## wurtzite AlN in P63mc, Ca on Al's site, in its lowest form at each charge
HSE06 results
remark: not checked against measurements
trace of the relaxation volume tensor for q = +1, EF at the VBM: 12.5 Å3
relaxation volume ΔV_rel of the +1 charge state, Fermi energy at the conduction band edge: 19.5 Å3
strain derivative of the defect formation energy, dE_f/dε, for biaxial tension in the (001) plane, q = +1, EF at the VBM: -168 meV/%
dE^f/dε under [100] uniaxial tension, charge state +1, EF = EV: -59 meV/%

## HfZrO4 in Pc, Ag on Hf's site, an ordered alloy, in its lowest form at each charge
HSE06 results
remark: not checked against measurements
trace of the relaxation volume tensor for q = -3, EF at the VBM: 13.3 Å3
relaxation volume ΔV_rel of the -3 charge state, Fermi energy at the conduction band edge: 8.1 Å3
strain derivative of the defect formation energy, dE_f/dε, for biaxial tension in the (001) plane, q = -3, EF at the VBM: -199 meV/%
dE^f/dε under [100] uniaxial tension, charge state -3, EF = EV: -8 meV/%

## monoclinic HfO2 in P21/c, N on O's site next to a vacancy of O, in its lowest form at each charge
HSE06 results
remark: not checked against measurements
defect relaxation volume for q = 0: -0.2 Å3

## bixbyite In2O3 in Ia-3, Si on In's site next to a vacancy of In, in the lowest form on its migration path
HSE06 results
remark: a rival form or path lies close; not checked against measurements
trace of the relaxation volume tensor for q = -2, EF at the VBM: 1.8 Å3
relaxation volume ΔV_rel of the -2 charge state, Fermi energy at the conduction band edge: -10.0 Å3

## 3C-silicon carbide, interstitial chlorine, at the lowest point of the migration energy curve
PBEsol results
remark: a rival form or path lies close; not checked against measurements
trace of the relaxation volume tensor for q = +1, EF at the VBM: 17.1 Å3
relaxation volume ΔV_rel of the +1 charge state, Fermi energy at the conduction band edge: 16.5 Å3

## quartz-type germanium dioxide, complex formed by interstitial hydrogen and interstitial hydrogen, energetically preferred configuration in each charge state
HSE06 results
remark: the pair may not be bound; not checked against measurements
trace of the relaxation volume tensor for q = +2, EF at the VBM: -3.4 Å3
relaxation volume ΔV_rel of the +2 charge state, Fermi energy at the conduction band edge: 14.5 Å3
strain derivative of the defect formation energy, dE_f/dε, for biaxial tension in the (001) plane, q = +2, EF at the VBM: 43 meV/%
strain sensitivity of the defect formation energy under [100] uniaxial tensile stress, signed minimum over orientations (q = +2, Fermi level at VBM): 4 meV/%
upper limit over orientations of the formation energy vs. tensile strain slope, uniaxial stress along [100], charge +2, Fermi energy at the valence band edge: 40 meV/%

## α-quartz SiO2 in P3221, B on Si's site, in its lowest form at each charge
DD-r²SCAN results
remark: not checked against measurements
defect relaxation volume for q = 0: -6.0 Å3

## c-silicon, interstitial bromine, at the lowest point of the migration energy curve
r²SCAN results
remark: a rival form or path lies close; this method missed its lab check
trace of the relaxation volume tensor for q = +1, EF at the VBM: 24.6 Å3
relaxation volume ΔV_rel of the +1 charge state, Fermi energy at the conduction band edge: 21.7 Å3

## B2 RuAl in Pm-3m, Zr on Al's site
PBEsol results
remark: not checked against measurements
trace of the relaxation volume tensor: 7.9 Å3
rate of change of formation energy with (001) in-plane biaxial tensile strain: -114 meV/%
formation energy change per unit tensile strain under [100] uniaxial stress: -39 meV/%

## β-Si3N4 in P63/m, Al on Si's site, in its lowest form at each charge
HSE06 results
remark: not checked against measurements
defect relaxation volume for q = 0: 5.0 Å3

## monoclinic gallium oxide, tin replacing gallium, energetically preferred configuration in each charge state
DD-r²SCAN results
remark: not checked against measurements
trace of the relaxation volume tensor for q = +1, EF at the VBM: 6.2 Å3
relaxation volume ΔV_rel of the +1 charge state, Fermi energy at the conduction band edge: 13.3 Å3
strain derivative of the defect formation energy, dE_f/dε, for biaxial tension in the (001) plane, q = +1, EF at the VBM: -98 meV/%
dE^f/dε under [100] uniaxial tension, charge state +1, EF = EV: -16 meV/%

## trimolybdenum silicide in No. 223, interstitial phosphorus
r²SCAN results
remark: a host atom left its site as it relaxed
ΔV_rel, 216-site supercell: 21.4 Å3
separation between the defect atom and its nearest Si neighbour: 1.99 Å
Bader net charge of the phosphorus atom forming the defect: -1.51 e

## IGZO in No. 10, complex formed by interstitial hydrogen and an indium vacancy defect, ordered cation arrangement, most stable geometry at each charge q
HSE06 results
remark: not checked against measurements
trace of the relaxation volume tensor for q = -2, EF at the VBM: 0.4 Å3
relaxation volume ΔV_rel of the -2 charge state, Fermi energy at the conduction band edge: -7.0 Å3
strain derivative of the defect formation energy, dE_f/dε, for biaxial tension in the (001) plane, q = -2, EF at the VBM: -40 meV/%
dE^f/dε under [100] uniaxial tension, charge state -2, EF = EV: 12 meV/%

## MnP-type nickel monosilicide, hafnium replacing nickel
r²SCAN results
remark: not checked against measurements
trace of the relaxation volume tensor: 15.5 Å3
rate of change of formation energy with (001) in-plane biaxial tensile strain: -157 meV/%
formation energy change per unit tensile strain under [100] uniaxial stress: -51 meV/%

## alpha-Al2O3 in R-3c, Zr on Al's site, in its lowest form at each charge
r²SCAN results
remark: not checked against measurements
trace of the relaxation volume tensor for q = -1, EF at the VBM: 14.6 Å3
relaxation volume ΔV_rel of the -1 charge state, Fermi energy at the conduction band edge: 6.7 Å3

## CuAu-type InGaAs2, interstitial boron, ordered alloy, lowest-energy configuration along the migration path
HSE06 results
remark: not checked against measurements
trace of the relaxation volume tensor for q = +1, EF at the VBM: 19.3 Å3
relaxation volume ΔV_rel of the +1 charge state, Fermi energy at the conduction band edge: 36.0 Å3

## wurtzite GaN in P63mc, Ca on Ga's site, in its lowest form at each charge
HSE06 results
remark: not checked against measurements
trace of the relaxation volume tensor for q = +1, EF at the VBM: 12.3 Å3
relaxation volume ΔV_rel of the +1 charge state, Fermi energy at the conduction band edge: 18.4 Å3
strain derivative of the defect formation energy, dE_f/dε, for biaxial tension in the (001) plane, q = +1, EF at the VBM: -276 meV/%
strain sensitivity of the defect formation energy under [100] uniaxial tensile stress, signed minimum over orientations (q = +1, Fermi level at VBM): -95 meV/%
upper limit over orientations of the formation energy vs. tensile strain slope, uniaxial stress along [100], charge +1, Fermi energy at the valence band edge: -92 meV/%

## L12 scandium trialuminide, silicon replacing aluminum
PBEsol results
remark: not checked against measurements
trace of the relaxation volume tensor: -3.7 Å3
(dE_f/dε_∥)_min over orientations, (001) biaxial strain, tension positive: 26 meV/%
upper bound over defect orientations of the formation energy change per unit tensile biaxial strain in the (001) plane: 46 meV/%
minimum ∂E_form/∂ε over orientations, uniaxial tension along [100] with lateral relaxation: 2 meV/%
dE_f/dε for uniaxial stress ∥ [100] (ε > 0 in tension, max. over orientations): 19 meV/%

## rock-salt magnesium oxide, complex formed by a magnesium vacancy defect and nitrogen replacing oxygen, energetically preferred configuration in each charge state
HSE06 results
remark: not checked against measurements
trace of the relaxation volume tensor for q = -1, EF at the VBM: 5.1 Å3
relaxation volume ΔV_rel of the -1 charge state, Fermi energy at the conduction band edge: -5.2 Å3

## titanium aluminide in No. 123, bound H–vacancy pair, with the vacancy on the Ti site,, H with 3 Ti and 2 Al neighbors
r²SCAN results
remark: run without spin, though r2SCAN would give the crystal moments; rough, from a coarse k-mesh
trace of the relaxation volume tensor: -3.1 Å3

## Os2Al3 in No. 139, aluminum vacancy defect, Wyckoff multiplicity 4, site symmetry 4mm
r²SCAN results
ΔV_rel, 125-site supercell: -6.4 Å3

## carbon in No. 227, chlorine substitutional, energetically preferred configuration in each charge state
r²SCAN results
remark: the spin is unsure
defect relaxation volume for q = 0: 12.2 Å3
biaxial strain coefficient of the defect formation energy ((001) plane, tensile positive), lowest value over all orientations, charge state 0: -663 meV/%
maximum dE_f/dε over defect orientations for biaxial tensile strain in the (001) plane, charge state 0: -586 meV/%
lowest slope of formation energy vs. tensile strain among defect orientations, uniaxial stress along [110], charge 0: -399 meV/%
strain derivative of the defect formation energy for uniaxial stress along [110] (tensile strain positive), charge state 0, maximum over defect orientations: -256 meV/%

## cubic yttrium oxide in No. 206, complex formed by an yttrium vacancy defect and fluorine replacing oxygen, energetically preferred configuration in each charge state
HSE06 results
remark: not checked against measurements
trace of the relaxation volume tensor for q = -2, EF at the VBM: 11.0 Å3
relaxation volume ΔV_rel of the -2 charge state, Fermi energy at the conduction band edge: 1.7 Å3
minimum dE_f/dε over defect orientations for biaxial tensile strain in the (001) plane, q = -2, EF at the VBM: -121 meV/%
maximum dE_f/dε over defect orientations for biaxial tensile strain in the (001) plane, q = -2, EF at the VBM: -89 meV/%
strain sensitivity of the defect formation energy under [110] uniaxial tensile stress, signed minimum over orientations (q = -2, Fermi level at VBM): -83 meV/%
upper limit over orientations of the formation energy vs. tensile strain slope, uniaxial stress along [110], charge -2, Fermi energy at the valence band edge: 7 meV/%

## sinoite (disilicon dinitride oxide), complex formed by interstitial hydrogen and interstitial hydrogen, energetically preferred configuration in each charge state
DD-r²SCAN results
remark: not checked against measurements
defect relaxation volume for q = 0: 5.6 Å3
strain derivative of the formation energy in charge state 0 under tensile biaxial strain in the (001) plane: -90 meV/%
strain derivative of the defect formation energy under uniaxial tension along [100], charge state 0: -11 meV/%

## 3C-gallium phosphide, complex formed by a gallium vacancy defect and silicon replacing gallium, at the lowest point of the migration energy curve
HSE06 results
remark: not checked against measurements
trace of the relaxation volume tensor for q = -2, EF at the VBM: -17.1 Å3
relaxation volume ΔV_rel of the -2 charge state, Fermi energy at the conduction band edge: -10.7 Å3

## CaSi2 in R-3m, interstitial Ca, in an open site, not as a dumbbell, lowest such form found
r²SCAN results
ΔV_rel, 96-site supercell: 20.4 Å3
Bader charge on the interstitial Ca atom: 1.10 e

## gallium arsenide in No. 216, Tl substituting for Ga at the (111) coherent twin boundary, rotational twin, defect charge q = 0
r²SCAN (VASP) results
relaxation volume far from the fault: 13.2 Å3

## iridium in No. 225, S–vacancy complex, nearest neighbors of S: 8 Ir
r²SCAN results
remark: rough, from a coarse k-mesh
trace of the relaxation volume tensor: 2.8 Å3

## A-type lanthanum oxide, complex formed by an oxygen vacancy defect and aluminum replacing lanthanum, energetically preferred configuration in each charge state
DD-r²SCAN results
remark: not checked against measurements
defect relaxation volume for q = 0: -1.9 Å3
strain derivative of the formation energy in charge state 0 under tensile biaxial strain in the (001) plane: 202 meV/%
lowest slope of formation energy vs. tensile strain among defect orientations, uniaxial stress along [100], charge 0: 36 meV/%
strain derivative of the defect formation energy for uniaxial stress along [100] (tensile strain positive), charge state 0, maximum over defect orientations: 45 meV/%

## fcc gold, silicon substitutional
RPBE results
remark: the same calculation in PBEsol missed its lab check
trace of the relaxation volume tensor: -2.6 Å3
rate of change of formation energy with (111) in-plane biaxial tensile strain: 12 meV/%
formation energy change per unit tensile strain under [100] uniaxial stress: 2 meV/%

## titanium disilicide in No. 70, interstitial boron, a < b < c axis setting
r²SCAN results
ΔV_rel, 192-site supercell: 4.9 Å3
separation between the defect atom and its nearest Si neighbour: 2.00 Å
Bader net charge of the boron atom forming the defect: -2.35 e

## Rh in Fm-3m, Si on Rh's site
r²SCAN results
remark: the same calculation in PBEsol missed its lab check
trace of the relaxation volume tensor: -1.7 Å3
rate of change of formation energy with (111) in-plane biaxial tensile strain: 44 meV/%
formation energy change per unit tensile strain under [100] uniaxial stress: 12 meV/%